When Bi8Se9 in R-3m, rhombohedral is calculated with r2SCAN+rVV10, the net moment is 0.0 μB per atom.
We ran r2SCAN on Mn2Fe3Ga3 in Cmmm, orthorhombic and found that its density is 7.87 g/cm³, its energy above competing phases is 41 meV/atom, its cohesive energy is 3.76 eV/atom and its states at Fermi level is 0.42 per eV per atom.
We ran r2SCAN+rVV10 on Si2(CN2)N2 in C2, monoclinic and found that its density is 2.32 g/cm³ and its cohesive energy is 6.03 eV/atom.
When NaLaTi2O6 in Pmn21, orthorhombic is calculated with HSE06, the volume is 11 Å³ per atom.
We ran r2SCAN on LaIr6Si4 in P-6m2 and found that its mean energy of a set of vacancies is 1.65 eV.
When ScTiP in Pnma, orthorhombic is calculated with r2SCAN+rVV10, the shear modulus is 89 GPa and the Young's modulus is 218 GPa.
We ran r2SCAN on a (0001)-oriented CaCu3Se3 surface in R-3, rhombohedral and found that its work function is 5.3 eV.
When ScPtSn in P-62c, hexagonal is calculated with r2SCAN, the energy of formation is -1.1 eV per atom.
When LiYNi2Ge2 in P-3m1, trigonal is calculated with r2SCAN, the shear modulus is 54 GPa and the Young's modulus is 139 GPa.
We ran r2SCAN+rVV10 on BaS3 in P-421m, tetragonal and found that its shear modulus is 26 GPa and its Young's modulus is 65 GPa.
We ran r2SCAN+rVV10 on ZnGa2TiN4 in I-42m and found that its volume is 12 Å³ per atom.
We ran r2SCAN on Sc4FeGa12 in Im-3m, cubic and found that its density is 6.28 g/cm³, its energy above competing phases is 15 meV/atom, its cohesive energy is 3.70 eV/atom and its states at Fermi level is 0.31 per eV per atom.
We ran PBEsol on the (110) surface of V in Im-3m and found that its work function is 4.9 eV. Measurements on V (Im-3m) find a work function of 4.44 eV (contact potential).
When a (110)-oriented TlSe-type InGaSe2 surface is calculated with RPBE (remark: relaxed again to a volume 10% larger than its try's), the adsorption energy of S by RPBE is 0.87 eV and the adsorption energy of H less that of S by RPBE is 0.41 eV.
We ran r2SCAN, of the electrons alone, at long wavelengths on Ruddlesden-Popper Ba2SnO4 in I4/mmm and found that its birefringence is 0.027 and its refractive index is 1.998.
When L12 LaSn3 is calculated with r2SCAN, the net moment is 0.0 μB per atom.